Calculations on Zn₂PBr (R3m) (cell parameters taken from Zn₂AsBr) with HSEsol yield a calculated band gap of 0.75 eV.

Calculations on Mg₃SeTe₂ (Imm2) with HSE06@PBE yield a calculated band gap of 2.91 eV.